ZrTa₄Si₄(100) slab [P2₁, No. 4] by r2SCAN+rVV10 → electron work function 4.78 eV
LuAu₄(121) slab [I4/m, No. 87] by r2SCAN+rVV10 → electron work function 4.55 eV
ditungsten boride(101) slab [I4/mcm, No. 140] by PBE → electron work function 4.38 eV
Ni₂Ga₃(011̄1) slab [P3̄m1, No. 164], NSP calculation by r2SCAN → electron work function 4.49 eV
titanium monoboride(001) slab [Pnma, No. 62] by r2SCAN → electron work function 3.52 eV
CaTaN₂(101̄4) slab [R3̄m, No. 166] by PBE → electron work function 2.06 eV
LaPtGe(110) slab [I4₁md, No. 109] by r2SCAN → electron work function 3.54 eV
HfMoGe [Pnma], (110) surface by r2SCAN → electron work function 3.94 eV
LaNi4Al [Cmmm], (100) surface, no spin by r2SCAN → electron work function 3.51 eV
Ba₂PtAu(211) slab [Fm3̄m, No. 225] by r2SCAN → electron work function 2.18 eV
B2 RhGa(210) slab [Pm3̄m, No. 221] by r2SCAN → electron work function 4.59 eV
As [Pm-3m], (100) surface by r2SCAN → electron work function 4.33 eV [expt.: As (R-3m): work function 3.75 eV (flagged relatively uncertain, photoemission)]
BaPtGe₃(100) slab [I4mm, No. 107] by r2SCAN+rVV10 → electron work function 3.73 eV
LiYSn(100) slab [F4̄3m, No. 216] by PBE → electron work function 2.71 eV
ThHf₃Sb(010) slab [Cmcm, No. 63] by r2SCAN+rVV10 → electron work function 4.15 eV
Y₂BiO₂(103) slab [I4/mmm, No. 139] by r2SCAN → electron work function 3.56 eV
LaCoSi2 [Cmcm], (001) surface by r2SCAN → electron work function 3.66 eV
La₂Ir(100) slab [I4/mcm, No. 140] by PBE → electron work function 2.43 eV
CsAuSn₂(010) slab [Cmcm, No. 63] by r2SCAN → electron work function 1.56 eV
BaPtSi₃(100) slab [I4mm, No. 107] by r2SCAN → electron work function 3.55 eV
D022 hafnium trialuminide(110) slab [I4/mmm, No. 139] by PBE → electron work function 4.11 eV
yttrium monohydride(101) slab [P4₂/mmc, No. 131] by r2SCAN+rVV10 → electron work function 3.27 eV
AuCu3-type lanthanum tristannide(111) slab by PBE → electron work function 3.63 eV
tetragonal dimolybdenum nitride(100) slab by r2SCAN → electron work function 3.96 eV [expt.: Mo2N (phase not stated): work function 5.33 eV]
Th₃CN₂(130) slab [Immm, No. 71] by PBE → electron work function 1.91 eV
AcTcSi(001) slab [P4/nmm, No. 129] by r2SCAN → electron work function 2.24 eV
Co2TaSn [Fm-3m], (110) surface by r2SCAN → electron work function 4.69 eV
B1 thorium monoselenide(100) slab by r2SCAN → electron work function 2.38 eV
IrBe(041) slab [Cmcm, No. 63] by PBE → electron work function 4.87 eV
rock-salt lanthanum antimonide(100) slab [Fm3̄m, No. 225] by r2SCAN → electron work function 3.87 eV
BaPt₅(101̄0) slab [P6/mmm, No. 191], terminated at a different atomic plane by r2SCAN → electron work function 3.00 eV
CeZrReOs₃(0001) slab [P3̄m1, No. 164] by PBE → electron work function 2.59 eV